Formula	System	Functional	Remark	Anharmonic wavenumber estimated from a Morse potential [cm⁻¹]
α-cristobalite SiO2(101) with a single-silanol density of 4.9 nm⁻²	band of the O-H stretch of weakly hydrogen-bonded OH bonded to Hf and Si (mixed with the O-H stretch of weakly hydrogen-bonded OH bonded to Si; one mode per cell) at the reacting site after the step O-HfBr3* + H → O-HfBr2* + HBr (earlier: HfBr4 binds at O-H and loses Br as HBr), lateral cell size 1.6 nm²	r²SCAN+rVV10	such values missed their lab check in r2SCAN+rVV10; the product may have lower forms; rough for a hydrogen-bonded group	3354
β-Si3N4(0001) with 6.0 NH2 and 6.0 NH per nm²	band of the N-H stretch of weakly hydrogen-bonded NH bonded to two Si (one mode per cell) at the reacting site after the step N-H* + SiHCl3 → N-SiHCl2* + HCl, 1.5 nm² cell	r²SCAN+rVV10	such values missed their lab check in r2SCAN+rVV10; the product may have lower forms; rough for a hydrogen-bonded group	3315